Simulation summary

Within ωB97M-V/SMD//B3LYP-D4, the third transition state in the aqueous cleavage of the Si-O bond of Si-OH at a corner of the cube Si8O12, whose other corners bear H (a cluster model of SiO2) by HF (3 further explicit waters, etchant at 1 mol/L, associative path; at this point: Si-O breaks) is found to have a bond order (Wiberg) of the Si–O linkage to the departing fragment of 0.24, an IAO-derived charge of the silicon center of 1.97 e and an IAO charge q(O) of the leaving atom of -0.74 e.
the first intermediate in the aqueous cleavage of the Si-O bond of SiF3-OSi(OH)3 (a cluster model of SiO2) by acid hydrolysis with H3O⁺ (4 further explicit waters, etchant at 1 mol/L, associative path; at this point: adduct) was studied in ωB97M-V/SMD//B3LYP-D4, where its bond order (Wiberg) of the Si–O linkage to the departing fragment equals 0.68, its IAO-derived charge of the silicon center equals 2.05 e and its IAO charge q(O) of the leaving atom equals -1.03 e.
the second transition state for Si–O bond cleavage by aqueous F⁻ in the SiO2 cluster model Si(OH)2F-OSi(OH)3 (1 further explicit water, etchant at 1 mol/L, associative path; at this point: Si-O breaks) was studied in ωB97M-V/SMD//B3LYP-D4, where its bond order (Wiberg) of the Si–O linkage to the departing fragment equals 0.14, its IAO-derived charge of the silicon center equals 2.02 e and its IAO charge q(O) of the leaving atom equals -1.08 e.
the second intermediate in the aqueous cleavage of the Si-O bond of Si(OSiH3)2(CH3)-OSiH3 (a cluster model of a low-k organosilicate) by HF with H3O⁺ (3 further explicit waters, etchant at 1 mol/L, its parts already together, associative path; at this point: adduct) was studied in ωB97M-V/SMD//B3LYP-D4, where its bond order (Wiberg) of the Si–O linkage to the departing fragment equals 0.31, its IAO-derived charge of the silicon center equals 1.80 e, its IAO charge q(O) of the leaving atom equals -0.84 e and its Si–F Wiberg index for the newly created bond equals 0.48.